Computed values

PbGe in P3m1, #156, in the unit cell of SnGe
functional: MACE-MPA-0 (machine-learned potential)
remark: without LO-TO splitting
highest Γ-point phonon frequency: 254 cm-1

TiRu₅Al₄ in P4/mmm, #123
functional: revTPSS
E_form: -0.67 eV/atom

Pd₃Cu₅ in Cmmm, #65, uniaxially strained by +2.4% along [001]
functional: MEAM (force field)
minimum optical phonon frequency ω_min at the Γ point (imaginary modes negative): 81.82 cm-1

PbMgSSe in P6₃mc, #186, under an applied pressure of 1 GPa
functional: rVV10
minimum optical phonon frequency ω_min at the Γ point (imaginary modes negative): 16.22 cm-1

Cu2PtAl3 in Cmmm
functional: GGA-PBEsol
Debye temperature ΘD from the average sound velocity: 352.6 K

CaVO3 in Cmcm
functional: HSE
atomic volume: 16.6 Å³ per atom

RbIF2 in P63/mmc
functional: r²SCAN
remark: without LO-TO splitting
highest Γ-point phonon frequency: 465 cm-1

ordered In₀.₂₅Ga₀.₇₅N in R3m, #160
functional: PET-OMat-S (machine-learned potential)
E_form: -0.32 eV/atom

LaRhPoO₆ in P312, #149
functional: GGA-PBEsol
electron band mass: 1.37 m_0

Hg₂Cd₃S₂Te₃ in Imm2, #44
functional: r²SCAN
calculated density: 6.315 g/cm^3
average distance from each atom to its closest neighbor: 2.685 angstrom
unit-cell edge length a: 4.470 angstrom
length of lattice vector b: 4.471 angstrom
length of lattice vector c: 31.19 angstrom
average Cd-site bond length (4 nearest neighbors): 2.703 angstrom

Pd₃Pt₅In₄ in P1̄, #2
functional: SevenNet-0 (machine-learned potential)
bulk modulus: 156 GPa

MgCd₂O₃ in P3̄m1, #164, -1.5% (0001) biaxial strain
functional: GGA-PBEsol
atomic volume: 11.6 Å³ per atom

LiAgAl₂Se₄ in I4̄2m, #121, applied [110]–[001] shear of +1.8%
functional: r²SCAN
computed minimum direct band gap: 2.130 eV

TiReSn₂S₈ in C2/m, #12
functional: PET-MAD-S 1.6 (machine-learned potential)
minimum optical phonon frequency ω_min at the Γ point (imaginary modes negative): -82.51 cm-1

Nb₂InC (niobium indium carbide) in R3̄m, #166
functional: r²SCAN+rVV10
atomic volume: 16.0 Å³ per atom

Ba₂Zn₃ in R3̄m, #166
functional: LDA
near-Fermi-level density of states (DOS, window half-width ≈ 0.2 eV): 1.048 states/eV per atom

InGa3AlP5 in R3m
functional: GGA-PBEsol
E_form: -0.38 eV/atom

Ni₂In in Fd3̄m, #227
functional: HSE
near-Fermi-level density of states (DOS, window half-width ≈ 0.2 eV): 0.587 states/eV per atom

TiSn₂S₃Se₃ in P3m1, #156
functional: GW (G0W0 from r²SCAN)
computed bandgap energy: 1.14 eV

CaIrSn in P4/nmm, #129, -1.5% (001) biaxial strain
functional: r²SCAN
unit-cell edge length a: 4.358 angstrom
length of lattice vector c: 7.166 angstrom
calculated density: 8.566 g/cm^3
average distance from each atom to its closest neighbor: 2.815 angstrom
shortest center-to-vertex distance in the Ir coordination polyhedron: 2.671 angstrom
longest Ir bond length in the first coordination shell: 2.671 angstrom

Ta₂W₃Mo₂ in R3̄m, #166
functional: GGA-PBEsol
C33: 412.4 GPa
C44: 138.5 GPa
isotropic Poisson ratio (VRH): 0.305
polycrystalline P-wave velocity: 5.223 km s⁻¹
S-wave velocity of the polycrystalline material: 2.764 km s⁻¹
Debye temperature ΘD from the average sound velocity: 364.9 K

HfTaSi2C4 in P3m1
functional: r²SCAN
remark: without LO-TO splitting
highest Γ-point phonon frequency: 820 cm-1

Ba₂CaAu in P4/mmm, #123, in the unit cell of Ba₂SrAu
functional: GGA-PBEsol
phonon resistivity ρph perpendicular to c at room temperature: 37.66 uOhm cm
phonon contribution to the c-axis resistivity at room temperature: 42.23 uOhm cm
dimensionless electron–phonon coupling λel-ph: 0.301
electron MFP at room temperature: 5.902 nm

B3PAsSb in P3m1
functional: RPA@r²SCAN
E_form: -0.03 eV/atom